Vac_Ca (q = 0) (site 1 of 2) in Pd2Ca3As4 in C2/m (36-atom simulation cell) was studied in r²SCAN+SOC (remark: doubtful), where its N(E) within ~0.4 eV of EF equals 0.373 states/eV per atom.
Within optB86b-vdW, Ge_Co in cubic Laves phase Co2Ti (1-in-16 replacement) is found to have a N(E) within ~0.4 eV of EF of 1.388 states/eV per atom.
Within OFR2, Sn2GaCr12 in I4/m is found to have a N(E) within ~0.4 eV of EF of 0.680 states/eV per atom.
Within r²SCAN+rVV10, Fe_Ta (site 1 of 2) in 6R-TaS2 in R3m (1-in-8 replacement) is found to have a N(E) within ~0.4 eV of EF of 0.401 states/eV per atom.
Within HSE12s, Pb_Ga in Ga3La in P63/mmc (1-in-18 replacement) is found to have a N(E) within ~0.4 eV of EF of 0.236 states/eV per atom.
Within optB88-vdW, Mo_Hf (13-fold site) in Ga2CoHf6 in P-62m (5.56% Mo doping) is found to have a N(E) within ~0.4 eV of EF of 0.930 states/eV per atom.
Pd2PtTe3Se3 in P3m1 was studied in HLE17, where its N(E) within ~0.4 eV of EF equals 0.449 states/eV per atom.
Al8CuCoRu6 in P4/mmm was studied in N12 (remark: doubtful), where its N(E) within ~0.4 eV of EF equals 0.606 states/eV per atom.
Within SOGGA11, C_O (4-fold site) in güggenite (Cu2MgO3) (1-in-24 replacement) is found to have a N(E) within ~0.4 eV of EF of 0.400 states/eV per atom.
Within optPBE-vdW, Sc_Fe in GaCo2Fe in Fm-3m (1-in-8 replacement) is found to have a N(E) within ~0.4 eV of EF of 0.487 states/eV per atom, a near-EF spin polarization of -2.60 %, a cell spin magnetic moment of 35.02 Bohr magnetons and a highest spin moment of any atom of 2.741 Bohr magnetons.
Vac_W (q = 0) (3-fold site) in W2NbTaC3 in R3m (28-atom simulation cell) was studied in PBEsol, where its N(E) within ~0.4 eV of EF equals 0.410 states/eV per atom.
Ni4Ru4WMo in Amm2 was studied in rev-vdW-DF2, where its N(E) within ~0.4 eV of EF equals 1.246 states/eV per atom.